Compound & Case & Functional & Remark & ¹⁷O quadrupolar coupling constant C_Q [MHz] \\
\hline
amorphous InGaZnO$_{4}$ cooled from the melt at 3 K/ps & O atom (bonded to 1 In and 2 Zn; to 2 In and 2 Zn without the defect; 3.02 Å from the defect) at interstitial H (charge -1; as H on metal; nearest metals Ga at 1.6 Å, Zn at 2.0 Å, Ga at 2.7 Å, Ga at 2.8 Å and Zn at 3.0 Å) & LAK on r²SCAN geometries & such values missed their lab check; a learned potential made the glass; usually not the lowest form at this charge & 3.98 \\